Calculated properties

The reaction Si-Si + HCl → Si-Cl + H-Si of one molecule with one Si-Si bond in amorphous H12Si108 (a-Si:H, 10 at.% H) (at one 2.43 Å bond picked for a low product, with the attacked Si bonded to 4 Si, and the leaving Si to 4 Si at angles of 62°, 91° and 119° to the bond) was studied in r2SCAN+rVV10 (remark: this method missed its lab check on reaction energies; a learned potential made the glass; some cells of the glass have a lower form; the molecule falls apart with no barrier), where its ΔE_rxn (vs. free molecule + empty glass, negative = favourable) equals -1.74 eV. Within HSE06-D3(BJ)//r2SCAN+rVV10, the reaction O-VO(OiPr)2* + O → O-VO(OiPr)(OCMe2)* + OH (hydrogen abstraction by a radical; following O-H* + VO(OiPr)3 → O-VO(OiPr)2* + iPrOH; the grafted V is bonded to one O of the surface) on hydroxylated (101) surface of α-cristobalite SiO2, 4.9 OH nm⁻², all single silanols (1.63 nm² surface cell) (remark: not checked against measurements) is found to have an E_rxn (separated products vs. separated reactants) of -1.65 eV. Within r2SCAN+rVV10//rev-vdW-DF2, the dissociation of adsorbed HCOOH to adsorbed HCO and OH on the Rh(211) surface with CH2CHCH2 preadsorbed at a coverage of 2.8 nm⁻² (surface cell area 1.07 nm²) (remark: not checked against measurements; an adsorbed state may be short-lived; the slab's lower magnetic state isn't used) is found to have a reaction energy at infinite separation of the adsorbed species of -0.55 eV. Within rev-vdW-DF2//r2SCAN+rVV10, the reaction O-GaMe2* + H2O → O-GaMe(OH)* + CH4 (co-reactant's ligand exchange; following O-H* + GaMe3 → O-GaMe2* + CH4; the grafted Ga is bonded to one O and one OH of the surface) on hydroxylated α-Al2O3(0001), with 15.3 bridging OH per nm² (1.37 nm² cell) (remark: not checked against measurements) is found to have an energy of reaction ΔE_r (reactants and products both separated) of -0.81 eV, an energy of the separated products relative to the separated reactants for the best site identified of -1.13 eV, a relative energy of the adsorbed product state before desorption (separated reactants = 0) of -1.01 eV and an E_des of the gas-phase product of 0.19 eV. Within optB88-vdW//rev-vdW-DF2, the reaction cyclo[CCCHCHCHCH]* → CHCHCHCCCH* on Si-terminated hexagonal MoSi2(10-11) (remark: not checked against measurements) is found to have a reaction energy at infinite separation of the adsorbed species of 0.70 eV. Within r2SCAN+rVV10//rev-vdW-DF2, SiClOCH(CH3)2* dissociating to CH3CH(CH3)O* + SiCl* on Si/Ti-terminated C54 TiSi2(131) in the a < b < c axis convention (remark: not checked against measurements) is found to have a reaction energy at infinite separation of the adsorbed species of 0.11 eV. Within r2SCAN on r2SCAN+rVV10 geometries, the reaction In-O + HCl → In-Cl + H-O of one molecule with one In-O bond in amorphous InGaZnO4 (at one 2.09 Å bond picked as typical, with the attacked In bonded to 5 O, and the leaving O to 1 Ga, 1 Zn and 1 In at angles of 102° and 137° to the bond) (remark: the same calculation in r2SCAN+rVV10 missed its lab check on reaction energies; a learned potential made the glass; other bonds change too; the search is unsure in glasses with a metal; the molecule falls apart with no barrier; the attacked bond doesn't fully break) is found to have a ΔE_rxn (vs. free molecule + empty glass, negative = favourable) of 1.23 eV. Within RPBE//rev-vdW-DF2, the reaction Ni(CH3N(CH3)CH2C(CH3)O)(dmap)* → Ni(dmap)* + CH3N(CH3)CH2C(CH3)O* on Ni(111) (dmap: 1-dimethylamino-2-propoxide) (remark: this method puts whole depositions too far uphill) is found to have a reaction energy at infinite separation of the adsorbed species of -0.26 eV. the reaction CO* → C* + O* on Si-terminated NbSi2(10-12) precovered with 11.7 O per nm² (1.53 nm² cell) was studied in rev-vdW-DF2 (remark: not checked against measurements; the surface itself rearranges; the layer rearranges into a higher form than its reference, and a lower one may exist; the layer has a lower arrangement that the search missed; may include a further rebuilding of the surface), where its reaction energy at infinite separation of the adsorbed species equals -0.85 eV. the reaction cyclo[CH2CH2CH2CHCHCH]* → chd* + H* on Pt(111) (chd: 1,3-cyclohexadiene) was studied in rev-vdW-DF2 (remark: not checked against measurements), where its reaction energy at infinite separation of the adsorbed species equals -0.15 eV. Within rev-vdW-DF2, the reaction Ni(dmap)* → Ni* + dmap* on Ni/Si-terminated NiSi(010) (axes b < a < c) (dmap: 1-dimethylamino-2-propoxide) (remark: this method puts whole depositions too far uphill) is found to have a reaction energy at infinite separation of the adsorbed species of 0.24 eV. the reaction Al(N(CH3)2)2Cl* → Al(N(CH3)2)Cl* + N(CH3)2* on Al-terminated NiAl(100) was studied in optB88-vdW//rev-vdW-DF2 (remark: this method puts whole depositions too far uphill), where its reaction energy at infinite separation of the adsorbed species equals 0.11 eV. the reaction AlH3I* + ZrI3* → ZrHI3* + AlH2I* on Al-terminated D023-ZrAl3(110) was studied in rev-vdW-DF2 (remark: this method puts whole depositions too far uphill), where its reaction energy at infinite separation of the adsorbed species equals -0.67 eV. Within RPBE//rev-vdW-DF2, Si2H6_ad → 2 SiH3_ad on Si/Ti-terminated Ti5Si3(0001) (remark: not checked against measurements; the program warned about an electronic state) is found to have a reaction energy at infinite separation of the adsorbed species of -1.38 eV. Within RPBE//rev-vdW-DF2, the reaction SiHCl3* → SiHCl2* + Cl* on Si-terminated ZrSi2(021) (axes c < a < b) (remark: not checked against measurements) is found to have a reaction energy at infinite separation of the adsorbed species of -1.22 eV. the reaction SiF2I2* → SiFI2* + F* on Si-terminated HfSi(210) (axes b < c < a) was studied in optB88-vdW//rev-vdW-DF2 (remark: not checked against measurements; an adsorbate has partly split), where its reaction energy at infinite separation of the adsorbed species equals -0.91 eV.